Computed values

With r2SCAN, we obtain for Ga$_2$MoNb$_2$ in #127 a mean imaginary dielectric constant ε₂ due to interband transitions at wavelengths of 800 to 2500 nm of 44.

Calculations on Sr2Pd2Bi in Immm with r²SCAN+rVV10 yield an elastic constant C$_{11}$ of 105 GPa, an elastic constant C$_{12}$ of 72.0 GPa, an elastic constant C$_{13}$ of 33.3 GPa, an elastic constant C$_{22}$ of 77.5 GPa, an elastic constant C$_{23}$ of 32.4 GPa and an elastic constant C$_{33}$ of 96.1 GPa.

With r2SCAN, we obtain for Sn$_3$Rh$_4$MgY$_2$ in #115 an optical absorption per unit volume of a small spherical particle in water between 400 and 700 nm of 21 μm²/μm³ and an optical absorption per unit volume of a small spherical particle in water between 700 and 1350 nm of 6.6 μm²/μm³.

With r²SCAN+rVV10, we obtain for triclinic C₁₂H₈AgN₃O₅ in P1̄, #2 a density of states effective mass for electrons of 3.9 m0, a conduction band effective density of states N$_c$ at room temperature of 2e+20 cm⁻³, an E$_{CB2}$ − E$_{CB1}$ of 0.06 eV, an effective mass of holes of 3.2 m0, a hole density-of-states effective mass of 5.3 m0 and an effective valence band density of states (300 K) of 3e+20 cm⁻³.

With r2SCAN, we obtain for Ag$_2$Pd$_6$B in #225 a bulk modulus B$_0$ of 157 GPa.

With r2SCAN, we obtain for ordered Hf$_{0.25}$Ti$_{0.75}$As in #156 an unscreened intraband plasma energy of 2.54 eV, a lowest bare plasma energy over all polarisations of 1.93 eV, a lowest plasmon excitation energy of 19.34 eV, a percentage of solar radiation absorbed by an opaque slab of 47 %, a daylight transmission at 10 nm thickness of 31 % and a spectral width of the hyperbolic regime of 0.00 eV.

Calculations on OsRb$_2$Br$_6$ in #139 with r²SCAN+rVV10 yield an avg. Bader vol. (Rb) of 27.7 Å³, an avg. Bader vol. (Os) of 15.4 Å³ and an avg. Bader vol. (Br) of 34.4 Å³.

With r²SCAN+U, we obtain for Li2CeMoO4 in I-4m2 a ΔE$_f$ of -2.47 eV per atom.

With r2SCAN, we obtain for SrAl2P2 in P63/mmc a bulk/shear modulus ratio of 1.41, a longitudinal elastic wave velocity (v$_l$) of 6.74 km/s, a shear wave velocity of 4.07 km/s, an average elastic wave velocity v$_m$ of 4.50 km/s, a Debye temperature (Θ$_D$) of 473 K and a minimum lattice thermal conductivity κ$_{min}$ of 1.0 W/(m K).

Calculations on ZnNi$_{16}$Ca$_2$ in #160 with r2SCAN yield a volume dependence of the magnetic moment, ∂ln m/∂ln V of 0.97 and a bulk modulus under hydrostatic loading of 151 GPa.

Calculations on yttrium titanium tantalum oxide (YTiTaO$_6$) in #163 with r2SCAN yield an average electron effective mass of 5.60 m0.

Calculations on calcium chloride hydroxide (Ca(OH)Cl) in #186 with r2SCAN yield a modulus of rigidity (G) of 22.0 GPa, an elastic modulus (E) of 56.9 GPa, a ν of 0.29, a theoretical density of 2.42 g cm⁻³, a bulk modulus under hydrostatic loading of 44.6 GPa and an elastic anisotropy (universal index) of 0.19.

With r2SCAN, we obtain for LaFeNiSi2 in I-4m2 a ρλ along the worst axis of 23.6 ×10⁻¹⁶ Ω m².

With HSE06, we obtain for Sn4O(PO4)2 in P21/c a calculated band gap of 4.11 eV.

With r2SCAN, we obtain for SnPd$_2$As in #14 an avg. Bader vol. (Pd) of 17.9 Å³, an avg. Bader vol. (Sn) of 19.7 Å³ and an avg. Bader vol. (As) of 18.1 Å³.

Calculations on ScMgAu2 in Fm-3m with r2SCAN yield an avg. Bader vol. (Sc) of 10.7 Å³, an avg. Bader vol. (Mg) of 5.9 Å³ and an avg. Bader vol. (Au) of 28.5 Å³.

Calculations on Ga$_2$Zn$_4$Sr in #65 with r2SCAN yield an ε$_2$ at 0.5 eV excluding the intraband (Drude) term of 51, an ε$_2$ at 0.75 eV excluding the intraband (Drude) term of 38, an ε$_2$ at 1 eV excluding the intraband (Drude) term of 27, an ε$_2$ at 1.25 eV excluding the intraband (Drude) term of 22, an ε$_2$ at 1.5 eV excluding the intraband (Drude) term of 19 and an ε$_2$ at 2 eV excluding the intraband (Drude) term of 25.

Calculations on FrGaSe$_2$O$_8$ in #12 with r2SCAN yield a n(O 2p) per atom summed over filled states of 4.9 and a centre of gravity of the occupied O 2p states with respect to the top of the valence band of -2.20 eV.

Calculations on Co$_2$Li$_6$O$_7$ in #2 with r²SCAN+U yield a separation of the two highest valence bands in the VBM spin channel of 0.00 eV.

With r2SCAN, we obtain for Zn$_2$MgLa$_2$ in #65 a mean local plus induced spin moment per La atom of 0.55 μB.

Calculations on Nb2BS in P63/mmc with r2SCAN yield an ε$_2$ at 3 eV excluding the intraband (Drude) term of 12 and an ε$_2$ at 5 eV excluding the intraband (Drude) term of 12.

Calculations on Sn$_2$RhY$_6$ in #189 with r2SCAN yield an Y 4d PDOS at E$_F$ (states/eV/Y atom) of 0.77, a Rh 4d PDOS at E$_F$ (states/eV/Rh atom) of 0.36, a Sn 5s PDOS at E$_F$ (states/eV/Sn atom) of 0.015 and a Sn 5p PDOS at E$_F$ (states/eV/Sn atom) of 0.35.

Calculations on Ga$_2$Pd$_2$Mg$_2$La in #166 with r2SCAN yield an optical absorption per unit volume of a small spherical particle in water between 400 and 700 nm of 25 μm²/μm³ and an optical absorption per unit volume of a small spherical particle in water between 700 and 1350 nm of 5.4 μm²/μm³.

With r²SCAN shifted to the HSE06 gap, we obtain for TcK$_3$H$_8$ in #121 an energy at which direct absorption first reaches 1 per micrometre of 4.96 eV, a calculated energy difference ΔE (absorption onset minus band gap) of 1.34 eV, an energy at which direct absorption first reaches 10 per micrometre of 5.12 eV, a direct absorption coefficient at 589 nm of 0.00 per μm and an ideal PCE at 0.5 μm absorber thickness (direct transitions only) of 0.0 %.

With r2SCAN, we obtain for cubic perovskite CoCaH$_3$ a largest sphere-integrated spin magnetic moment of 1.40 μB.

Calculations on Fe$_2$BaC$_2$ in #139 with r2SCAN yield a largest sphere-integrated spin magnetic moment of 1.52 μB.

With r2SCAN, we obtain for Pt$_5$MnNb$_4$ in #123 a net magnetic moment μ of 0.00 μB/atom.

Calculations on BiHSe$_2$O$_6$ in #9 with r²SCAN+rVV10 yield a magnitude of the H quadrupole coupling constant of 0.193 MHz and a highest zero-field quadrupole resonance frequency of the H nuclei of 0.152 MHz.

Calculations on C$_3$H$_6$AuIN$_2$S in #14 with r²SCAN+rVV10 yield a density of states effective mass for electrons of 8.8 m0, a conduction band effective density of states N$_c$ at room temperature of 6.6e+20 cm⁻³, an E$_{CB2}$ − E$_{CB1}$ of 0.00 eV, an effective mass of holes of 0.73 m0, a hole density-of-states effective mass of 1.6 m0 and an effective valence band density of states (300 K) of 5.1e+19 cm⁻³.

Calculations on HfMnCu$_2$S$_4$ in #121 with r2SCAN yield a density of states effective mass for electrons of 2.0 m0, a conduction band effective density of states N$_c$ at room temperature of 7e+19 cm⁻³, a spacing of the two lowest conduction bands in the spin channel of the CBM of 0.09 eV, an effective mass of holes of 2.7 m0, a hole density-of-states effective mass of 4.9 m0 and an effective valence band density of states (300 K) of 2.8e+20 cm⁻³.

With r²SCAN+rVV10, we obtain for CsSm2CuSe4 in Cmcm (remark: 4f levels left out) a band-gap shift per unit pressure of -47.8 meV/GPa, a calculated slope of E$_g$ versus the natural logarithm of volume of 2.40 eV, a calculated dE_g^dir/d ln V of 1.65 eV and a bulk modulus under hydrostatic loading of 50.3 GPa.

With r²SCAN+rVV10, we obtain for MgSb2Se4 in C2/m an average electron effective mass of 0.27 m0.